Simulation summary

With DFT (r2SCAN), we obtain for an O atom (bonded to 2 In and 1 Ga; 4.00 Å from the defect) at an O vacancy (charge 0; the missing O was bonded to 3 Ga; nearest metals Ga at 2.2 Å, Ga at 2.3 Å, Ga at 2.3 Å, Zn at 2.8 Å and Ga at 3.1 Å) in amorphous phase of In-Ga-Zn-O with 1:4:1 cation stoichiometry (remark: not checked against measurements; a learned potential made the glass; includes a lasting rearrangement of the glass; with the core hole its sign may differ) an initial-state O 1s binding-energy shift (relative to its element's mean in the defect-free film) of -0.01 eV and an initial-state O 1s binding-energy shift (relative to the same atom without the defect) of 0.14 eV.
With DFT (r2SCAN), we obtain for an O atom (bonded to 3 Ga; 2.81 Å from the defect) at an O vacancy (charge +2; the missing O was bonded to 3 Ga; nearest metals Ga at 1.9 Å, Ga at 1.9 Å, Ga at 2.0 Å, Ga at 3.5 Å and Ga at 3.6 Å) in amorphous ternary oxide containing indium and gallium in a mole ratio of 1 to 5 (remark: not checked against measurements; a learned potential made the glass; without the cell's charged background, about 0.2 eV higher per unit of positive charge; with the core hole its sign may differ) an initial-state O 1s binding-energy shift (relative to its element's mean in the defect-free film) of 0.12 eV and an initial-state O 1s binding-energy shift (relative to the same atom without the defect) of 0.24 eV.
With DFT (r2SCAN), we obtain for an O atom (bonded to 1 Ga and 2 Zn; 1.69 Å from the defect) at interstitial H (charge -1; as a hydroxyl; nearest metals Zn at 2.6 Å, Ga at 2.6 Å, Zn at 2.7 Å, Zn at 2.8 Å and Ga at 2.9 Å) in amorphous Ga-Zn oxide (Ga:Zn = 1:1) (remark: not checked against measurements; a learned potential made the glass; metals trap two of the electrons; without the cell's charged background, about 0.2 eV higher per unit of positive charge; with the core hole its sign may differ) an initial-state O 1s binding-energy shift (relative to its element's mean in the defect-free film) of -0.24 eV and an initial-state O 1s binding-energy shift (relative to the same atom without the defect) of 0.15 eV.
Calculations on an O atom (bonded to 4 In; 3.44 Å from the defect) at an O vacancy (charge +2; the missing O was bonded to 2 In and 1 Ga; nearest metals In at 2.2 Å, In at 2.3 Å, Ga at 2.8 Å, Ga at 3.3 Å and Ga at 3.5 Å) in amorphous In-Ga oxide (In:Ga = 1:2) with DFT (r2SCAN) (remark: not checked against measurements; a learned potential made the glass; includes a lasting rearrangement of the glass; without the cell's charged background, about 0.2 eV higher per unit of positive charge; with the core hole its sign may differ) yield an initial-state O 1s binding-energy shift (relative to its element's mean in the defect-free film) of 0.47 eV and an initial-state O 1s binding-energy shift (relative to the same atom without the defect) of 0.10 eV.
With DFT (r2SCAN), we obtain for an O atom (bonded to 1 In and 3 Zn; 3.19 Å from the defect) at interstitial H (charge -1; as a hydroxyl; nearest metals Zn at 2.4 Å, Zn at 2.5 Å, In at 2.9 Å, Zn at 3.0 Å and In at 3.1 Å) in amorphous ternary oxide containing indium and zinc in a mole ratio of 1 to 2 (remark: not checked against measurements; a learned potential made the glass; it may ionize in a larger cell; metals trap two of the electrons, and in HSE06 such forms are almost never as stable as charge +1; includes a lasting rearrangement of the glass; without the cell's charged background, about 0.2 eV higher per unit of positive charge; with the core hole its sign may differ) an initial-state O 1s binding-energy shift (relative to its element's mean in the defect-free film) of 0.26 eV and an initial-state O 1s binding-energy shift (relative to the same atom without the defect) of 0.52 eV.
With DFT (r2SCAN), we obtain for an O atom (bonded to 2 In, 1 Ga and 1 Zn; 3.63 Å from the defect) at interstitial H (charge -1; as a hydroxyl; nearest metals In at 2.6 Å, In at 2.6 Å, Ga at 2.7 Å, In at 2.7 Å and Ga at 3.0 Å) in amorphous In-Ga-Zn oxide (In:Ga:Zn = 3:2:1) (remark: not checked against measurements; a learned potential made the glass; it may ionize in a larger cell; metals trap two of the electrons, and in HSE06 such forms are almost never as stable as charge +1; without the cell's charged background, about 0.2 eV higher per unit of positive charge; with the core hole its sign may differ) an initial-state O 1s binding-energy shift (relative to its element's mean in the defect-free film) of 0.63 eV and an initial-state O 1s binding-energy shift (relative to the same atom without the defect) of 0.01 eV.
Calculations on an O atom (bonded to 3 In; 3.30 Å from the defect) at an O vacancy holding one H (charge -1; as H on metal; the missing O was bonded to 3 In; nearest metals In at 1.7 Å, In at 1.9 Å, In at 2.3 Å, Zn at 3.0 Å and In at 3.8 Å) in amorphous In-Zn oxide (In:Zn = 5:1) with DFT (r2SCAN) (remark: not checked against measurements; a learned potential made the glass; it may ionize in a larger cell; metals trap two of the electrons, and in HSE06 such forms are almost never as stable as charge +1; without the cell's charged background, about 0.2 eV higher per unit of positive charge; with the core hole its sign may differ) yield an initial-state O 1s binding-energy shift (relative to its element's mean in the defect-free film) of -0.62 eV and an initial-state O 1s binding-energy shift (relative to the same atom without the defect) of -0.09 eV.
Calculations on an O atom (bonded to 3 Ga and 1 Zn; 2.93 Å from the defect) at an O vacancy holding one H (charge +1; as H on metal; the missing O was bonded to 1 In and 2 Ga; nearest metals Ga at 1.8 Å, In at 2.3 Å, Zn at 2.8 Å, Zn at 2.8 Å and Zn at 3.1 Å) in amorphous phase of In-Ga-Zn-O with 1:2:1 cation stoichiometry with DFT (r2SCAN) (remark: not checked against measurements; a learned potential made the glass; without the cell's charged background, about 0.2 eV higher per unit of positive charge; with the core hole its sign may differ) yield an initial-state O 1s binding-energy shift (relative to its element's mean in the defect-free film) of 0.11 eV and an initial-state O 1s binding-energy shift (relative to the same atom without the defect) of -0.07 eV.